Computed values

DFT (PBE) gives a neutral Ti monovacancy (site 2 of 2) in WTi3N4 (P-3m1) (32-atom simulation cell, with respect to the elemental phases) (remark: doubtful: it includes the strain energy of another functional's geometry) an E_f of 2.73 eV.
DFT (PBE) gives a neutral native P interstitial in Al3P2As (P3m1) (-1.2% equibiaxial strain in (0001) ∥ cubic {111}, supercell size: 24 atoms, pure elemental reservoirs) (remark: doubtful: it includes the strain energy of another functional's geometry) an E_f of 3.56 eV.
DFT (PBE) gives a neutral N monovacancy (next to 2 W and 3 Zr) in ZrWN2 (P-6m2) (32-atom simulation cell, with respect to the elemental phases) (remark: doubtful: it includes the strain energy of another functional's geometry) an E_f of 1.37 eV.
rev-vdW-DF2 predicts that a neutral S antisite on the Mo site in WMoS4 (P-3m1) (48-atom simulation cell, with respect to the elemental phases) (remark: doubtful: it includes the strain energy of another functional's geometry) has an E_f of 5.95 eV.